Formula & Space group & System & Method & Remark & Result \\
\hline
the aqueous reaction H2O + SiH3Cl → HCl + SiH3(OH) & - & undissociated molecules at 1 mol/L in pure water, no explicit solvent & ωB97M-V/C-PCM//B3LYP-D4 & checked against only a few measurements & reaction Gibbs energy Δ$_r$G at 25 °C -0.5 kJ/mol \\
amorphous InGaZnO_x (In/Ga/Zn molar ratio 10/1/1) & - & O atom (bonded to 2 In and 1 Ga; 3.33 Å from the defect) at an O vacancy holding one H (charge -1; as H on metal; the missing O was bonded to 3 In; nearest metals In at 2.1 Å, In at 2.1 Å, In at 3.1 Å, In at 3.6 Å and Ga at 3.7 Å) & DFT (r2SCAN) & not checked against measurements; a learned potential made the glass; it may ionize in a larger cell; metals trap two of the electrons, and in HSE06 such forms are almost never as stable as charge +1; includes a lasting rearrangement of the glass; without the cell's charged background, about 0.2 eV higher per unit of positive charge; with the core hole its sign may differ & O 1s BE shift (initial state only) vs. mean O BE of the defect-free film -0.07 eV; O 1s binding energy shift without final-state effects, relative to the same atom in the absence of the defect -0.22 eV \\
In$_4$AsP$_3$ & P$\bar{4}$3m, cubic & Cu interstitial defect, alloy with an ordered atomic arrangement & r2SCAN+rVV10 with HSE06 band edges & a lower state may be missing & highest thermodynamically stable charge state 1 e; lowest stable net charge 0.00 e \\
tBuOH adsorbed on TiN(111), with a full layer of NH in the places of the next N & - & intact molecule, surface coverage 1.08 nm^-2 & r2SCAN+rVV10 & an idealized termination & net Bader charge of the adsorbate -0.02 e; ΔΦ$_{ads}$ 0.21 eV \\
melt-quenched amorphous InGaZnO$_4$ (quench rate 270 K/ps) & - & O atom (bonded to 2 In and 1 Ga; 3.73 Å from the defect) at interstitial H (charge +1; as a hydroxyl; nearest metals In at 2.5 Å, Zn at 2.5 Å, Zn at 2.7 Å, Zn at 2.7 Å and In at 2.7 Å) & LAK on r2SCAN geometries & such values missed their lab check; a learned potential made the glass & ¹⁷O quadrupole coupling constant (C_Q) 5.59 MHz \\
ZrMoGe & Pnma, orthorhombic & r2SCAN-optimized geometry with lattice parameters b < a < c & r2SCAN + Boltzmann transport with a constant mean free path & this method missed its lab check; a component's sign depends on the scattering that is assumed; the bands' parts of the mean Hall coefficient nearly cancel, so unequal scattering could change even its sign & ordinary Hall coefficient R$_0$ at 295 K in a weak field parallel to a (negative for electron-like carriers) 1.19 ×10⁻¹⁰ m³/C; initial slope dρ_H/dB of the ordinary Hall resistivity for B ∥ b at 295 K (negative if electron-like) -2.44 ×10⁻¹⁰ m³/C; low-field ordinary R$_H$ (295 K, H ∥ c) -1.75 ×10⁻¹⁰ m³/C; orientationally averaged weak-field ordinary Hall coefficient at 295 K -1.00 ×10⁻¹⁰ m³/C \\
two-atom system of uncharged Sb and Te in free space & - & pair potential normalized to the Coulomb repulsion of the bare nuclei, lowest electronic state obtained & scalar-relativistic r2SCAN & not checked against measurements & Coulomb screening function at an internuclear distance of 0.8 Å 0.0160; Coulomb screening function at an internuclear distance of 0.9 Å 0.0115; Coulomb screening function at an internuclear distance of 1 Å 0.00811; Coulomb screening function at an internuclear distance of 1.1 Å 0.00574; Coulomb screening function at an internuclear distance of 1.2 Å 0.00410; Coulomb screening function at an internuclear distance of 1.3 Å 0.00296 \\
ZrO$_2$ (T phase, P42/nmc symmetry) & - & polar-phase (001) in-plane lattice, ε$_∥$ = -3%, this phase in its lowest-energy epitaxial orientation & r2SCAN+rVV10 & - & effective coordination number of Zr 6.6; mean bond length of zirconium atoms 2.139 angstrom; effective coordination number of O 3.3; mean bond length of oxygen atoms 2.139 angstrom \\
Lu,Nb co-doped antipolar orthorhombic Pbca ZrO$_2$ with 12.5% Lu and 12.5% Nb on the cation sites & - & fully relaxed Zr$_{24}$Lu$_4$Nb$_4$O$_{64}$ supercell, one special quasi-random structure & r2SCAN+rVV10 & not checked against measurements & ΔE relative to the polar Pca2_1 phase -12.9 meV per formula unit \\
the reaction CH2CO* → CH2C* + O* on Si-terminated IrSi(011) (axes b < a < c) & - & - & optB88-vdW//rev-vdW-DF2 & not checked against measurements & reaction energy with each species adsorbed separately 0.72 eV \\
bare Ru(0001) & - & reaction HfCl4 → HfCl3* + Cl* at a full inhibitor layer of methanesulfonic acid (bound by MeSO3H → CH3SO3* + ½ H2; 5.7 per nm²), 1.57 nm² cell & r2SCAN+rVV10 & includes a rearrangement of the surface; the inhibitors move aside, over an unknown barrier & Bader charge of the reacting Ru atom at the transition state 0.07 e; Bader charge of the reacting Hf atom at the transition state 2.52 e; Bader charge of the reacting Cl atom at the transition state -0.63 e \\
vacancy-compensated Cd-doped Pca2₁ ZrO$_2$, Cd on 9.38% of cation sites and vacancies on 4.69% of O sites & - & fully relaxed Zr$_{29}$Cd$_3$O$_{61}$ supercell, one special quasi-random structure & DFT (r2SCAN) & not checked against measurements; the polar phase is strongly distorted & cell length a 5.259 angstrom; cell length b 5.097 angstrom; c-axis lattice parameter 5.151 angstrom \\
amorphous Ta2O5 with 4.7 OH per nm² & - & reaction [C5H13O2Si]* + Ru(tmm)(CO)3 → [C5H13O2Si]Ru(tmm)(CO)2* + CO (Ru(tmm)(CO)3 = tricarbonyl(trimethylenemethane)ruthenium) at a full inhibitor layer of trimethoxy(propyl)silane (bound by Si(nPr)(OMe)3 + H* → SiC5H13O2* + CH4O; 1.6 per nm²), 1.27 nm² cell, gas at 10 Pa & transition-state theory on optB88-vdW//r2SCAN+rVV10 & not checked against measurements; an unconfirmed saddle; one patch of a glass that a learned potential made; the slab has a lower form; with estimated vibrations & log10(k/s⁻¹) from the adsorbed state at 250 °C -4.6 \\
BeTe & F-43m & inclusion of four hexagonally stacked layers on (111), both faces together & DFT (r2SCAN) & not checked against measurements & planar fault energy 58.9 mJ/m²; unrelaxed fault energy 63.1 mJ/m² \\
aqueous-phase scission of the silicon–germanium bond in SiH$_2$(GeH$_3$)-GeH$_3$ (a molecular model for SiGe) by the HF$_2$⁻ ion & - & 3 additional explicit H₂O, etchant at 1 mol L⁻¹, associative reaction path & DLPNO-CCSD(T)/CBS//B3LYP-D4 plus ωB97M-V/SMD solvation & this method missed its lab check & Gibbs free energy change at 25 °C from the separated reactants to transition state 4 (in which 2 H transfers occur) 89.8 kJ/mol; G(product complex) − G(separated reactants) at 25 °C -42.9 kJ/mol \\
Al3Sc & Pm-3m & N migration by the interstitial mechanism, under 1 bar each of NH3 and H2, as if the solution stayed dilute and no compound formed & RPBE + harmonic transition-state theory on rescaled r2SCAN geometries and vibrations & not checked against measurements; beyond the dilute limit, so only a formal value & log10 permeability in atoms/(m·s) at 400 °C 13.8; log10 permeability in atoms/(m·s) at 800 °C 17.7 \\
hydroxyl-covered (0001) face of alpha-Al$_2$O$_3$ bearing 15.3 bridged OH groups per square nanometre & - & O atom (in Cl3MoO; bonded to Mo) of the adsorbed product of the step O-H* + MoOCl4 → O-MoOCl3* + HCl, coverage = 0.73/nm2 & PBEsol ΔSCF on r2SCAN+rVV10 geometries & its lab check passed, but had no case like this; the product may have lower forms; less sure, as electrons probably drifted into a level that the hole pulls down & oxygen 1s ionisation energy referred to the adsorbate-free surface's vacuum level after calibration against a single measured line 535.10 eV; O 1s binding energy shift relative to the substrate peak 0.76 eV \\
non-crystalline TiO$_2$ with 4.1 surface OH groups per square nanometer & - & reaction Ru(tmm)(CO)3 → Ru(tmm)(CO)2* + CO (Ru(tmm)(CO)3 = tricarbonyl(trimethylenemethane)ruthenium) at a full inhibitor layer of trimethoxy(propyl)silane (bound by Si(nPr)(OMe)3 + H* → SiC5H13O2* + CH4O; 2.0 per nm²), 1.46 nm² periodic slab, gas held at 10 Pa & transition-state theory on r2SCAN+rVV10 & not checked against measurements; one patch of a glass that a learned potential made; with estimated vibrations & log10 of the net rate per site in s⁻¹ at 150 °C, ignoring competing reactions -16.8; log10 of the net rate per site in s⁻¹ at 250 °C, ignoring competing reactions -13.8; log10 of the net rate per site in s⁻¹ at 350 °C, ignoring competing reactions -11.7 \\
reaction Ir(C2H4)2(acac)(g) + 5/2 H2(g) → Ir(s) + 2 C2H4(g) + 2 CO(g) + 3 CH4(g) & - & acac: acetylacetonate & optB88-vdW//rev-vdW-DF2 & this method missed its lab check, putting depositions too far uphill & ΔE$_{el}$ for the reaction -0.35 eV; ΔG$_{rxn}$ (200 °C, each gas at 1 bar) -3.12 eV; ΔG$_{rxn}$ (300 °C, each gas at 1 bar) -3.70 eV; ΔG$_{rxn}$ (400 °C, each gas at 1 bar) -4.26 eV \\
beta-Si$_3$N$_4$ (0001) with 6.0 OH and 6.0 NH groups per nm² & - & reaction RuCpEt(CO)2 → Ru(C5H5)Et(CO)* + CO (RuCpEt(CO)2 = dicarbonyl(cyclopentadienyl)(ethyl)ruthenium), 1.50 nm² periodic slab, gas held at 10 Pa & transition-state theory on rev-vdW-DF2//r2SCAN+rVV10 & this method missed its lab check on sticking probabilities; the slab has a lower form; with estimated vibrations & log10(k/s⁻¹) from the adsorbed state at 250 °C -7.2 \\
C (carbon) & Fd$\bar{3}$m, cubic & F on a lattice site, charge state q = 0, spin S = 1/2 & DFT (r2SCAN) & - & on-site force constant of F along the softest direction 11.7 eV/Å²; middle eigenvalue of the on-site force-constant matrix of F 12.3 eV/Å²; largest eigenvalue of the on-site force-constant matrix of F 40.9 eV/Å² \\
h-BN & P63/mmc & Ag on B's site & r2SCAN+rVV10 with HSE06 band edges & a further charge may be stable & highest thermodynamically stable charge state 0.00 e; lowest stable net charge -2 e \\
β-gallium oxide & C2/m, monoclinic & complex formed by a H interstitial defect and C at the O position, 0 charge state, spin-1/2, at the O site with 3 Ga neighbors at an average distance of 1.91 Å, near-Cs symmetry & r2SCAN on HSE06 geometries & this charge is never the stable one & net unpaired spin on all carbon atoms combined 0.61 electrons; net unpaired spin on all gallium atoms combined 0.10 electrons; net unpaired spin on all hydrogen atoms combined 0.05 electrons; net unpaired spin on all oxygen atoms combined 0.24 electrons \\
the reaction CH2CHC* → CHCHC* + H* on Al-terminated γ-TiAl(110) & - & - & RPBE//rev-vdW-DF2 & - & activation energy (E$_a$) relative to the adsorbed reactant state 1.01 eV \\
Ga-substituted Al$_{0.75}$Sc$_{0.25}$N in the zinc blende structure, with a Ga cation site fraction of 25% & - & fully relaxed Al$_{24}$Sc$_{12}$Ga$_{12}$N$_{48}$ supercell, one special quasi-random structure & HSE06 on r2SCAN+rVV10 geometries & not checked against measurements & valence band offset relative to the wurtzite phase (anion-aligned) -0.15 eV; CBO with respect to the wurtzite phase (anion-aligned, positive if higher than in wurtzite) -0.58 eV \\
two-atom system of uncharged B and Sn in free space & - & lowest electronic state found, positive when Sn carries the partial positive charge & scalar-relativistic r2SCAN & - & dipole moment at R = 1.5 Å 0.95 D; dipole moment at R = 1.6 Å 0.93 D; dipole moment at R = 1.8 Å 0.79 D; dipole moment at R = 2 Å 1.06 D \\
the gas-phase reaction Ru(Me-amd)2 + H2O → Ru(OH)(Me-amd) + HMe-amd & - & Me-amd: N,N'-dimethylacetamidinato & ωB97M-V//PBE0-D3(BJ) & not checked against measurements & molar enthalpy of reaction, Δ_rH_m, at 298 K 124.6 kJ/mol; ΔG$_r$ at 298 K and 1 bar 111 kJ/mol; ΔG$_r$ at 500 K and 1 bar 100 kJ/mol; ΔG$_r$ at 700 K and 1 bar 87 kJ/mol \\
SiH3(NMe2) adsorbed on α-quartz SiO2(0001) with 9.7 geminal silanols per nm² & - & intact molecule, surface coverage 0.70 nm^-2 & ωB97M-V//r2SCAN+rVV10 & the same calculation in r2SCAN+rVV10 missed its lab check & electronic adsorption energy ΔE$_{ads}$, exothermic negative -0.53 eV \\
ZnTe (zinc telluride) & - & Sn at the Te position & r2SCAN+rVV10 & this charge state isn't settled & Bader charge on Sn for defect charge state q = 0 -0.07 e \\
amorphous In-Ga-Zn oxide (In:Ga:Zn = 1:1:2) & - & Ga atom (bonded to 4 O; 3.21 Å from the defect) at interstitial H (charge -1; as H on metal; nearest metals Ga at 1.6 Å, Zn at 1.9 Å, Zn at 2.3 Å, In at 3.0 Å and Zn at 3.2 Å) & HSE06 on r2SCAN geometries & such values missed their lab check; a learned potential made the glass; usually not the lowest form at this charge; includes a lasting rearrangement of the glass & ⁷¹Ga C_Q -13.8 MHz \\
a-Al$_2$SiO$_5$ & - & reaction Si-O + HF → Si-F + H-O of one molecule with one Si-O bond, single typical site: bond length 1.63 Å, Si under attack with 4 O neighbors, departing O with 2 Si neighbors and a bond angle of 170° & PBE0-D3(BJ) on r2SCAN+rVV10 geometries & the same calculation in r2SCAN+rVV10 missed its lab check on reaction energies; a learned potential made the glass; other bonds change too; the search is unsure in glasses with a metal & energy change on reaction, starting from the free gas and the gas-free glass (negative when favoured) 0.02 eV \\
amorphous InGaZnO_x (In/Ga/Zn molar ratio 2/1/1) & - & O atom (bonded to 2 In and 1 Ga; 3.16 Å from the defect) at an O vacancy (charge 0; the missing O was bonded to 1 In, 1 Ga and 1 Zn; nearest metals Ga at 1.5 Å, In at 1.7 Å, Zn at 2.0 Å, Ga at 3.1 Å and Zn at 3.5 Å) & LAK on r2SCAN geometries & such values missed their lab check; a learned potential made the glass & ¹⁷O quadrupole coupling constant (C_Q) 4.30 MHz \\